Q: What does r²SCAN give for the (100) surface of Fe2 Mn13 in P-1, No. 2?
A: The surface energy σ is 1.93 J/m^2.

Task: estimate the r2SCAN+rVV10 result for the (11-20) surface of Cd5 Se4 Te1 in P3m1, No. 156.
Answer: surface energy σ 0.39 J/m^2

Q: What does r²SCAN give for the (001) surface of Mg1 Ru4 Si3 in P4/mmm, No. 123?
A: The surface energy σ is 2.23 J/m^2.

Task: estimate the r²SCAN result for the (01-15) surface of Ir3 Si1 Y2 in R-3m, No. 166.
Answer: surface energy σ 1.76 J/m^2

Q: What does r²SCAN give for the (011) surface of Ge1 O4 Zn2 in Pnma, No. 62?
A: The surface energy σ is 0.84 J/m^2.

Task: estimate the r²SCAN result for the (20-21) surface of C1 Ga2 Ti6 in P-3m1, No. 164.
Answer: surface energy σ 1.87 J/m^2

Q: What does r²SCAN give for the (20-1) surface of La1 N2 in C2/c, No. 15?
A: The surface energy σ is 1.06 J/m^2.

Task: estimate the GGA-PBEsol result for the (10-10) surface of Co2 In9 Sr1 in P6/mmm, No. 191 (ISPIN = 1).
Answer: surface energy σ 0.78 J/m^2